First-principles data

According to DD-PBE0 on HSE06 geometries, the Na-Sc pair (NaSr–ScTi) in antiferrodistortive strontium titanate (charge -1, spin 1/2, about C1 symmetry, nucleus: Na with 9 O at 2.52 to 2.89 Å, part of the defect, 2.74 Å from the atom with the most spin) (remark: this charge is never the stable one; some of the distortion may be the host's own) has a quadrupole coupling eQVzz/h of ²³Na of 0.78 MHz and a net spin on the atom (in its Voronoi cell) of -0.002 electrons.
At the hybrid DFT (HSE06) level, B on Mg's site next to Na on Mg's site in MgO (space group Fm-3m) (charge -1, spin 1/2, about Cs symmetry, nucleus: Na with 6 O at 2.17 to 2.23 Å and 1 B at 2.56 Å, part of the defect, 2.56 Å from the atom with the most spin) shows a quadrupole coupling eQVzz/h of ²³Na of -1.09 MHz, a field-gradient asymmetry η of 0.22, a net spin on the atom (in its Voronoi cell) of 0.005 electrons and a net s spin on the atom (in its PAW sphere) of 0.001 electrons.
According to r2SCAN on HSE06 geometries, Na incorporated on the Al sublattice (NaAl) in wurtzite aluminum nitride (space group #186) (charge +1, spin 3/2, about C3v symmetry, nucleus: Na with 4 N at 2.19 to 2.22 Å, part of the defect, 2.19 Å from the atom with the most spin) has a quadrupole coupling eQVzz/h of ²³Na of -1.51 MHz and a net spin on the atom (in its Voronoi cell) of 0.077 electrons.
At the PBEsol on HSE06 geometries level, Na incorporated on the Al sublattice (NaAl) in α-alumina (space group #167) (charge -1, spin 1/2, about C1 symmetry, nucleus: Na with 6 O at 2.04 to 2.25 Å, part of the defect, 2.1 Å from the atom with the most spin) shows a quadrupole coupling eQVzz/h of ²³Na of 4.61 MHz and a net spin on the atom (in its Voronoi cell) of 0.011 electrons.